[HSE06 on r²SCAN geometries] amorphous indium zinc oxide with an atomic In:Zn ratio of 2:1, H atom (of a hydroxyl; nearest O at 0.992 and 1.74 Å; its O has In at 2.14 Å (which has 5 O), In at 2.24 Å (6 O)) at two interstitial H from a split H2 (charge 0; as one H on metal and a hydroxyl; the metals nearest to either H are Zn at 1.6 Å, Zn at 1.7 Å, In at 2.6 Å, Zn at 2.6 Å and In at 2.6 Å) (remark: such values missed their lab check, which had only other elements; a learned potential made the glass): ²H C_Q = 0.214 MHz, quadrupolar asymmetry parameter ηQ = 0.06
[harmonic transition-state theory on rev-vdW-DF2] elementary step *N₂H₄ → 2 *NH₂ on Ir(111) in the presence of 7.8 preadsorbed CO species per nm², surface cell area 1.03 nm² (remark: this method missed its lab check on clean surfaces' barriers; the layer rearranges into a higher form than its reference, and a lower one may exist; any barrier to entering the layer is left out; the saddle is mainly another motion than the bond's breaking): log₁₀ of the reaction probability per gas-surface collision at 300 °C, without blocking by the layer = 0.0
[LAK on r²SCAN geometries] amorphous gallium zinc oxide with an atomic Ga:Zn ratio of 5:1, Ga atom (bonded to 4 O and 1 H; to 4 O without the defect; 1.79 Å from the defect) at an O vacancy holding one H (charge -1; as H on metal; the missing O was bonded to 3 Ga; nearest metals Ga at 1.8 Å, Ga at 1.8 Å, Ga at 2.5 Å, Ga at 3.4 Å and Ga at 3.7 Å) (remark: such values missed their lab check; a learned potential made the glass; metals trap two of the electrons): ⁷¹Ga C_Q = 18.2 MHz
[PBEsol on r²SCAN geometries] ZrN (space group Fm-3m), In migration by the vacancy mechanism, on N's site, paired with a vacancy of N (remark: not checked against measurements): impurity–vacancy binding energy (positive if attractive) = 0.19 eV
[r²SCAN on HSE06 geometries] IGZO (space group P2/m, monoclinic), (Li_{Zn} + Li_{Zn}) complex, Ga and Zn ordered in rows, charge -1, spin 1/2, about Cs symmetry, nucleus: In with 6 O at 2.14 to 2.26 Å, 3.06 Å from the atom with the most spin (remark: the isotropic part lacks core polarization): Fermi contact hyperfine parameter a of ¹¹⁵In = -14.7 MHz, axial component of the ¹¹⁵In hyperfine tensor, (A∥ − a_iso)/2 = -0.58 MHz
[DFT-r2SCAN] amorphous gallium zinc oxide with an atomic Ga:Zn ratio of 2:1, Ga atom (bonded to 4 O; 2.58 Å from the defect) at interstitial H (charge +1; as a hydroxyl; nearest metals Zn at 2.4 Å, Ga at 2.4 Å, Ga at 2.6 Å, Zn at 2.6 Å and Ga at 2.8 Å) (remark: such values missed their lab check; a learned potential made the glass; includes a lasting rearrangement of the glass): ⁷¹Ga C_Q = 19.8 MHz, quadrupolar asymmetry parameter ηQ = 0.27
[HISS] beta-silicon nitride, (Hᵢ + V_{N}) complex, N site surrounded by 3 Si atoms averaging 1.74 Å away, m_tot(q = -1) = 1 μB, m_tot(q = -2) = 0 μB, q = -1 not in its ground-state configuration (remark: one charge is never the lowest (negative U); such values missed their lab check): vertical emission energy for radiative electron capture at charge state -1 = 1.59 eV, vertical excitation energy from the defect level to the CBM, initial charge state -2 = 3.81 eV, vertical luminescence energy for valence-band hole capture, initial defect charge -2 = 2.81 eV, vertical excitation energy from the VBM to the defect level, initial charge state -1 = 5.03 eV
[DFT-HSE06] α-quartz silica (space group P3₂21, trigonal), (Sn_{Si} + P_{Si}) complex, spin magnetic moments of 1 and 0 μB in charge states 0 and -1, respectively, metastable in charge state -1 (remark: such energies were too low in their lab check): vertical emission energy for radiative electron capture at charge state 0 = 0.97 eV, vertical excitation energy from the defect level to the CBM, initial charge state -1 = 4.07 eV, vertical luminescence energy for valence-band hole capture, initial defect charge -1 = 3.76 eV, vertical excitation energy from the VBM to the defect level, initial charge state 0 = 6.85 eV
[DFT-PBEsol] Ni substituting for Si at the coincidence interface of tetragonal WSi₂(110) with Ti-terminated TiN(111), Γ = 1/0.71 atoms/nm², 4:9 interface supercell, twisted by 0.2°, TiN lattice strained 1.2% and 0.4% (remark: not checked against measurements; an idealized interface, with no sites tried inside the TiN): ΔE_seg for the lowest-energy segregation site, bulk WSi₂ substitutional reference (negative = attractive) = -0.32 eV
[DFT-HSE06] wurtzite GaN (space group P63mc), Ca on Ga's site next to interstitial F, in its lowest form at each charge (remark: not checked against measurements): formation energy relative to the unstrained crystal at -1.5% hydrostatic volume strain, charge -1, Fermi energy at the valence band edge = 340 meV, formation energy relative to the unstrained crystal at +1.5% hydrostatic volume strain, charge -1, Fermi energy at the valence band edge = -333 meV, strain-induced shift in formation energy under -2% in-plane biaxial strain on (001), q = -1, EF = E_VBM = 681 meV, strain-induced shift in formation energy under +2% in-plane biaxial strain on (001), q = -1, EF = E_VBM = -847 meV, ΔE_form (-1% strain, uniaxial stress ∥ [100], q = -1, EF at VBM, most stable orientation) = 67 meV, ΔE_form (+1% strain, uniaxial stress ∥ [100], q = -1, EF at VBM, most stable orientation) = -173 meV
[LAK on r²SCAN geometries] CdTe (F-43m) with Na on 6.25% of the Cd sites (9.0×10²⁰ cm⁻³), periodic array of neutral dopants, at the undoped r2SCAN+rVV10 lattice, no spin-orbit coupling (remark: not checked against measurements): energy of the VBM above the Fermi level for the undoped host at the same hole concentration, assuming rigid bands = 0.197 eV, g(EF) of the undoped host in the rigid-band model at equal hole concentration = 7.2e+21 per eV per cm³
[ωB97M-V//r²SCAN+rVV10] bare amorphous HfO2, ligand transfer O* + BF3 → O-BF2* + F*, which hands F to a top Hf atom (originally bonded to 5 O), 1.19 nm² cell (remark: not checked against measurements; one patch of a glass that a learned potential made): reaction energy relative to the separated reactants = -2.78 eV, lowest reaction energy found among the sites, separated reactants to product = -3.58 eV